Simulation summary

According to HSE06 hybrid DFT, a single Si vacancy in the near-interface region of Si2N2O on (001)-oriented Si (5.0 Å into the Si from interface 2, at a site bonded to 4 Si, Fermi level at the VBM of Si, against Si) (remark: one site in one model; a nearby site is lower; a lower state of another sort isn't counted; its rebonding leaves an atom further out short of a bond; not converged with the cell's size; not checked against measurements) has a defect formation energy in charge state +1 of 3.30 eV.

According to r2SCAN meta-GGA, an B atom inserted into amorphous TaC (relaxed from the largest voids, mean over sites) (remark: a learned potential made the glass) has a B Bader charge in the transition state for the lowest-barrier migration hop of 0.92 e, a Bader volume of B at the saddle point of the lowest-barrier hop of 6.3 Å3, a local magnetic moment of B at the transition state of the lowest-barrier jump of 0 μB and a nearest-neighbour distance of B at the saddle point of the lowest-barrier hop of 1.55 Å.

At the r2SCAN meta-GGA level, Mo substituting for Ti at the coherent interface of C54 TiSi2(001) with O-terminated α-quartz SiO2(0001) (one solute atom per 0.59 nm², matched at 1:1 surface cells, rotated by 0.1°, SiO2 strained by -2.9% and -3.4%, with a the shortest axis and c the longest) (remark: not checked against measurements; an idealized interface, with no sites tried inside the SiO2) shows a ΔE_seg for the lowest-energy segregation site, bulk TiSi2 substitutional reference (negative = attractive) of 0.14 eV.

At the r2SCAN + one-dimensional multiphonon theory with HSE06 coupling level, As on Zr's site in monoclinic ZrO2 (P21/c) (net spin 0 μB at charge +1 and 1 μB at charge 0) (remark: one charge is never the lowest (negative U); the carrier changes its orbital on the way; the host also self-traps holes; depends on where the coupling is taken; such values missed their lab check badly, and real capture can be far faster) shows a σ_p (direct multiphonon, 300 K, q = 0) of 1.9e-15 cm².

According to r2SCAN ΔSCF on r2SCAN+rVV10 geometries, a surface Co atom (bonded to 9 Co, and to Al of the adsorbate; 0.1 Å below the adsorbate-free surface's top heavy atom; one of 2 alike) beside the adsorbed product of the step AlCl3 → AlCl2* + Cl* on pristine Co(0001) (coverage 1.19 per nm²) (remark: its lab check passed, but had no case like this; the product may have lower forms; about the mean of a spin-split line) has a XPS chemical shift of Co 2p3/2 from the substrate component of -0.03 eV, an initial-state part of BE(Co 2p3/2) − BE(substrate Co 2p3/2) of -0.15 eV and a Co 2p3/2 final-state shift vs. the substrate line of 0.12 eV.

At the r2SCAN+rVV10 level, cleavage along the (0001) plane of tungsten disulphide (P63/mmc) (2H polytype, cut between atomic planes 3.12 Å apart, with S outermost on both sides) (remark: on a k-mesh that may miss the band edges) shows a computed E_g (rigid opening δ = 1.4 Å) of 1.25 eV, a computed E_g (rigid opening δ = 1.9 Å) of 1.26 eV, a computed E_g (rigid opening δ = 2.6 Å) of 1.27 eV and a computed E_g (rigid opening δ = 3.6 Å) of 1.28 eV.

According to r2SCAN molecular dynamics, one impact of a neutral 4 eV Xe atom on bare Pt(111) surface (incident at 45° from the normal, on a line that passes 1.61 Å from Pt at the top and 0.84 Å from Pt at the top, slab at 0 K, depths below the host's highest atom, negative above it) (remark: one trajectory, not a mean) has a slab kinetic energy at 142.4 fs of 0.54 eV, a slab kinetic energy at 178.4 fs of 0.57 eV, a slab kinetic energy at 244.4 fs of 0.45 eV, a slab kinetic energy at 304.4 fs of 0.61 eV, a slab kinetic energy at 334.4 fs of 0.64 eV and a slab kinetic energy at 394.4 fs of 0.54 eV.

According to r2SCAN+rVV10, a C atom (bonded to 3 H and C; one of 12 alike) of intact adsorbed Hf(OtBu)4 on hydroxylated m-HfO2(-111) slab with 2.3 singly coordinated and 2.3 bridge-bonded OH groups per nm² of surface (coverage 0.57 per nm²) has a length of the C–H bond of 1.09 Å, an interatomic distance between bonded C atoms of 1.52 Å and a height above the topmost non-hydrogen atom of the adsorbate-free surface of 1.7 Å.